Q: What does r2SCAN meta-GGA give for the (100) facet of tetragonal zirconium oxide sulfide (film thickness 7.2 Å)?
A: The mean distance to the nearest neighbour is 2.290 Å, the distance between the film's outermost nuclei is 6.688 Å and the shortest distance between two atoms is 2.013 Å.

Q: What does DFT (PBEsol) give for Al$_{5}$InGa$_{2}$P$_{2}$As$_{6}$ (Pm, #6)?
A: The density is 4.101 g/cm³, the mean distance to the nearest neighbour is 2.426 Å, the lattice constant a is 5.662 Å, the lattice constant b is 4.011 Å, the lattice constant c is 16.06 Å and the β of the conventional cell is 90.08 °.

Q: What does PBE+D3(BJ) give for In$_{4}$Se$_{3}$S (Cm, #8)?
A: The formation energy is -0.50 eV per atom.

Task: estimate the DFT (PBE) result for neutral V$_{Sn}$ in SnGeSi$_{4}$ (P$\bar{1}$, #2) (36-atom cell, chemical potentials of the pure elements) (remark: doubtful: it includes the strain energy of another functional's geometry).
Answer: formation energy 3.03 eV

Task: estimate the HSEsol result for the (010) surface of Si3GeC2 (Cc) (15.1 Å film).
Answer: calculated band gap 0.31 eV

Task: estimate the DFT (PBE) result for molybdenum diphosphide (MoP$_{2}$) (C2/m, #12) (remark: doubtful: it includes the strain energy of another functional's geometry).
Answer: formation energy -0.51 eV per atom

Q: What does r2SCAN meta-GGA give for N$_{B}$ (site 1 of 2) in Ta$_{3}$V$_{3}$B$_{4}$ (P2/m, #10) (with 12.5% nitrogen)?
A: The lattice constant a is 5.942 Å, the lattice constant b is 3.154 Å, the lattice constant c is 5.962 Å, the mean distance from the doped site to its nearest neighbour is 2.167 Å and the change in volume per atom is -0.943 %.

Q: What does DFT (PBE) give for the (001) facet of MnWO4 (P2/c, No. 13) (10.0 Å thick film)?
A: The ionization energy is 5.12 eV.

Task: estimate the r2SCAN meta-GGA result for neutral V$_{P}$ (next to 3 Ca and 6 Li) in LiCaP (P31m, #157) (27-atom cell, chemical potentials of the pure elements).
Answer: formation energy 4.67 eV

Task: estimate the DFT (PBEsol) result for the (11$\bar{2}$0) facet of MnFeNi (P3m1, #156) (film thickness 4.9 Å) (remark: doubtful).
Answer: mean distance to the nearest neighbour 2.282 Å, distance between the film's outermost nuclei 3.491 Å and shortest distance between two atoms 2.249 Å

Task: estimate the r2SCAN meta-GGA result for the (001) facet of MoGeSi (Cmcm, #63) (film thickness 7.0 Å).
Answer: work function 4.27 eV

Q: What does DFT (PBE) give for neutral V$_{P}$ in aluminum monophosphide (AlP) (Imm2, #44) (biaxially strained by -1% in the (110) plane, cell of 32 atoms)?
A: The calculated widest gap near the Fermi level is 1.089 eV and the calculated gap between filled and empty levels is 0.000 eV.
Measurements on undoped AlP (zincblende, F-43m) find a band gap of 2.52 eV (300 K, indirect).